First-principles data

W-site Lu in free-standing 2H-WS2 single layer by DFT-HSE06 (remark: not checked against measurements) → formation enthalpy of the neutral defect with respect to hcp Lu and bcc W 0.96 eV
pristine (001) facet of C54-type TiSi2, Mo atom (in Cl2MoO; bonded to O and 2 Cl, and to 2 Si and 2 Ti of the surface) of reacted MoOCl4 (split into Cl2Mo (on Si and Ti), O (on Si and Ti) and 2 × Cl (on Ti)), surface coverage 0.64 nm⁻² by RPBE ΔSCF on r2SCAN+rVV10 geometries (remark: its lab check passed, but had no case like this; the thin slab distorts; the surface is metastable, as it has a lower form; its calibration, in a metal, may not carry over; other products may be lower; less sure for a transition metal in a compound) → Mo 3d5/2 core-level binding energy (CLBE, Fermi-level reference, aligned to one measured peak) 227.62 eV
amorphous In-Zn oxide (In:Zn = 1:3), Zn atom (bonded to 4 O; 1.51 Å from the defect) at an O vacancy (charge +2; the missing O was bonded to 4 Zn; nearest metals Zn at 1.5 Å, Zn at 1.9 Å, Zn at 2.8 Å, Zn at 2.9 Å and Zn at 3.0 Å) by LAK on r2SCAN geometries (remark: such values missed their lab check; a learned potential made the glass; includes a lasting rearrangement of the glass) → ⁶⁷Zn quadrupole coupling C_Q (eQV_zz/h) 27.9 MHz
Ge (Fd-3m) with Zn on 3.12% of the Ge sites (1.4×10²¹ cm⁻³), periodic array of neutral dopants, at the undoped r2SCAN lattice, no spin-orbit coupling, conduction band edge taken at L by TASK on r2SCAN geometries (remark: not checked against measurements) → energy of the lowest split conduction-band-edge level in the doped crystal relative to the undoped edge 0.121 eV, spectral weight of the lowest level of the split conduction band edge 73 %, ΔEC on doping, 2nd-lowest sublevel of the split edge 0.473 eV, spectral weight of the second-lowest level of the split conduction band edge 19 %
gas-phase dissociative electron attachment e⁻ + TeCl(NHtBu) → TeCl⁻ + NHtBu by PBE0-D3(BJ)//ωB97X-D3(BJ) (remark: not checked against measurements) → thermochemical reaction threshold ΔE(0 K) -0.04 eV
elementary step *Al(N(CH3)2)F2 → *Al(N(CH3)2)F + *F on RuAl(110) (Al/Ru-terminated) by harmonic transition-state theory on rev-vdW-DF2 (remark: this method missed its lab check on barriers) → log10 of the forward rate constant in s⁻¹ at 200 °C 5.2, log10 of the forward rate constant in s⁻¹ at 300 °C 6.7, log10 of the forward rate constant in s⁻¹ at 400 °C 7.7, log10 of the backward rate constant in site⁻¹ s⁻¹ at 300 °C and unit coverages 11.2, log10 of the reactive sticking probability at 300 °C 0.0
lone Ru adatom at a square-microfaceted A step on Os(0001) by r2SCAN+rVV10 → energy at the lower step edge relative to the terrace -1.478 eV
amorphous oxide with a metal composition of In:Ga:Zn = 2:1:2, O atom (bonded to 1 In and 3 Zn; to 2 In and 2 Zn without the defect; 3.61 Å from the defect) at an O vacancy (charge +2; the missing O was bonded to 1 In and 3 Zn; nearest metals Zn at 1.9 Å, Zn at 2.4 Å, Zn at 2.4 Å, In at 2.6 Å and Zn at 3.1 Å) by DFT-r2SCAN (remark: such values missed their lab check; a learned potential made the glass) → ¹⁷O quadrupole coupling C_Q (eQV_zz/h) 3.26 MHz, EFG tensor asymmetry 0.45